crystal  symmetry  case  theory  result  lab value
Cs2MgH2F2  I4/mmm, #139  -  hybrid DFT (HSE06)  ΔE_f -1.69 eV atom⁻¹  -
Rb7BaHfNb7O24  R3m, #160  -  r2SCAN, of the electrons alone, at long wavelengths  double refraction 0.079; refractive index n 2.174  -
VCr2MnAl  R3m  temperature: 300  Boltzmann equation in r2SCAN  mean fractional phonon linewidth at T = 300 K from r²SCAN Boltzmann transport calculations 0.17 %; off-diagonal fraction κ_OD/κ_L at 300 K (BTE, r2SCAN) 0.17 %  -
Ta5Sn2Ge  I4/mcm  -  r2SCAN+rVV10  ΔE_f -0.01 eV atom⁻¹  -
NpO3  R-3c, #167  -  r2SCAN with the gap of HSE06, with independent particles  248 nm k value of the film 1.16; index of refraction of the film at 248 nm 2.07  -
TiMo3N4  Fmm2, #42  -  r2SCAN, with independent particles  365 nm k value of the film 2.41; index of refraction of the film at 365 nm 4.01  -
InGaTe5  I-4  (110) surface  DFT (r2SCAN)  surface energy 0.22 J/m²  -
CuBe2AlO4  R-3m, #166  -  r2SCAN+U  V/N 8.3 Å3/atom  -
ordered MnGa0.5Al0.5Si  P4mm, #99  -  HSEsol  calculated smallest direct gap 2.01 eV; ρ 6.27 g/cm3  -
LiAg11Au4  I4/mmm, #139  -  DFT (r2SCAN)  K_0 107 GPa  -
behierite (TaBO4)  -  temperature: 300  DFT (r2SCAN)  LTC in the direction of easiest heat flow at 300 K from the phonon Boltzmann equation at the r2SCAN level 51.78 W/m·K; isotope-pure κ_ph at T = 300 K, averaged over directions (BTE, r2SCAN) 46.10 W/m·K; four-phonon contribution to the total scattering rate of heat-carrying phonons at 300 K (BTE, r2SCAN) 3.0 %; thermal-conductivity-weighted median phonon mean free path at 300 K from r2SCAN BTE calculations 188.3 nm; aa component of the lattice thermal conductivity tensor at 300 K (BTE with r2SCAN force constants) 43.02 W/m·K; lattice thermal conductivity along the b axis at 300 K (BTE, r2SCAN) 43.02 W/m·K  -
ZnGa4N5  I-4, #82  -  G0W0@r2SCAN  G0W0 band narrowing at the Fermi level (r2SCAN starting point) 0.00 %; G0W0 occupied bandwidth (r2SCAN starting point) 7.00 eV; Fermi-level renormalisation factor Z from single-shot GW on r²SCAN 0.59  -
GaSiPN4  I212121  -  DFT (r2SCAN)  shear modulus 138 GPa; elastic modulus (E) 350 GPa  -
BaZn2Sb2  Pnma, #62  -  HSE06+D3  ΔE_f -0.67 eV atom⁻¹  -
LuPO4  Cmcm, #63  -  r2SCAN, of the electrons alone, at long wavelengths  double refraction 0.077; refractive index n 1.777  LuPO4 (I41/amd): refractive index = 1.855 (at 589 nm, along c)
WRe8Ir  Amm2  (100) surface  DFT (r2SCAN)  surface energy 2.76 J/m²  -
ScPdHg2  Fm-3m  -  DFT (r2SCAN)  calculated energy band gap 0.00 eV  -
PaNi4As2  P4_2/mnm, #136  -  r2SCAN, with independent particles  365 nm k value of the film 2.17; index of refraction of the film at 365 nm 2.35  -
Mn2Ge3O8  C2/m, #12  -  r2SCAN+U  max. atomic moment 4.19 μ_B; spontaneous magnetization 0.00 T; energy gain of the FM state over the most stable alternative spin configuration -3 meV per magnetic atom  -
La3Sc2Ga3O12 garnet  -  temperature: 300  DFT (r2SCAN)  r2SCAN BTE lattice thermal conductivity along c at 300 K 6.78 W/m·K  -
Al32O47  C2  wavelength: 193, thickness: 2000, diameter: 50, bias: 3, gap: HSE06, bands: semilocal  AMSET (on r2SCAN's bands)  electron mobility (μ_e) in the PD 90.3 cm² V⁻¹ s⁻¹; hole mobility in the photodiode 3.7 cm² V⁻¹ s⁻¹  -
TiW2C3  P-3m1, #164  -  DFT (r2SCAN)  shear modulus 180 GPa; elastic modulus (E) 459 GPa  -
TeSe  P1, #1  (010) surface plane  r2SCAN+rVV10  surface energy 0.22 J/m²  -
RbCu2I3  Cmcm, #63  -  r2SCAN+rVV10  shear modulus 8 GPa; elastic modulus (E) 22 GPa  -